DFT results

1. α-SiO2(0001) (quartz) with 9.7 geminal Si–OH groups per nm², C atom (in C12H33N4Zr; bonded to 2 H, N and C; C-N 1.48 Å, C-C 1.51 Å) of reacted Zr(NEtMe)4 (turned into C12H33N4Zr (with H from the slab, on O)), coverage 0.70 per nm²: r2SCAN+rVV10 (remark: other products may be lower) shortest bond length C-H 1.09 Å, longest bond length C-H 1.10 Å, height above the adsorbate-free surface's top heavy atom 3.3 Å
2. non-crystalline HfO2 carrying 6.7 OH per nm² of surface, C atom (in C3H7Cl2Si; bonded to 2 H, C and Si) of reacted Si(nPr)Cl3 (split into C3H7Cl2Si (on O) and Cl (on Hf)), coverage 0.84 per nm²: r2SCAN+rVV10 (remark: one small patch, and a learned potential made the glass; other products may be lower) shortest bond length C-H 1.09 Å, longest bond length C-H 1.10 Å, bond length C-C 1.53 Å, bond length C-Si 1.84 Å, height above the adsorbate-free surface's top heavy atom 3.0 Å
3. Ru(0001)-p(2×2)-O (θ = 1/4, hcp sites), C atom (bonded to 3 H and C; C-C 1.53 Å) of intact adsorbed SiMe3(NEt2), coverage 0.99 per nm²: r2SCAN+rVV10 shortest bond length C-H 1.09 Å, longest bond length C-H 1.12 Å, height above the adsorbate-free surface's top heavy atom 1.7 Å
4. non-crystalline Al2O3 carrying 7.2 OH per nm² of surface, C atom (bonded to 3 H and Al; one of 2 alike) of intact adsorbed AlHMe2, coverage 0.90 per nm²: r2SCAN+rVV10 (remark: one small patch, and a learned potential made the glass; the surface is metastable, as it has a lower form; a bond of the surface opens) shortest bond length C-H 1.09 Å, longest bond length C-H 1.10 Å, bond length C-Al 1.97 Å, height above the adsorbate-free surface's top heavy atom 0.9 Å
5. pristine molybdenum (110) substrate, C atom (bonded to 3 H and N; one of 4 alike) of intact adsorbed SiMe2(NMe2)2, coverage 0.89 per nm²: r2SCAN+rVV10 (remark: at best metastable, as a reacted form is lower) shortest bond length C-H 1.09 Å, longest bond length C-H 1.10 Å, bond length C-N 1.49 Å, height above the adsorbate-free surface's top heavy atom 3.0 Å